Simulation summary

| Compound | System | Method | Remark | Result |
|---|---|---|---|---|
| Mo(110)/w-Al$_{0.67}$Sc$_{0.33}$N(0001)/Mo(110) capacitor in short circuit | 8 cation planes thick, ordered alloy with zigzag chains of the rarer cation, bcc Mo strained to fit the film, abrupt single-domain model, polarized from bottom to top, with one N vacancy in the outermost layer at the top interface, one per 83 Å², neutral cell, planes counted from the interface that the polarization points away from | r2SCAN+rVV10 | not checked against measurements | mean cation Bader charge in cation plane 7 2.22 e; mean cation Bader charge in cation plane 8 1.84 e |
| bare silicon (111) in the adatom and rest-atom (2×2) reconstruction | C atom (bonded to H and 2 C, and to Si of the surface) of intact adsorbed pyridine, adsorbate coverage of 0.65 per nm² | r2SCAN on r2SCAN+rVV10 geometries | the real surface's full reconstruction is left out | Bader charge of C (ground state) -0.41 e; Bader charge of C (with the core hole, counting its charge) -1.31 e; adsorbate's gain of Bader electrons with the core hole (which overstates the charge transfer) 0.48 |
| pristine p(2×2)-reconstructed Ge(100) with buckled dimers | S atom (in SH; bonded to H, and to Ge of the surface) of the adsorbed product of the step H2S → SH* + H* (H2S dissociates at a bond to H), adsorbate coverage of 0.78 per nm² | HSE06 ΔSCF on r2SCAN+rVV10 geometries | its lab check passed, but had no case like this; the product may have lower forms | core-level S 2p3/2 binding energy (from the vacuum level of the adsorbate-free surface, calibrated to one measured line) 166.73 eV |
| gas-phase dissociation CoCp(thf)⁻ (in loosely held pieces) → Co(thf)⁻ (as loosely held pieces) + Cp | thf: tetrahydrofuran | ωB97M-V//ωB97X-D3(BJ) | not checked against measurements; the ion is at best metastable; a dipole-bound anion wouldn't show in this basis | dissociation energy at 0 K 2.58 eV |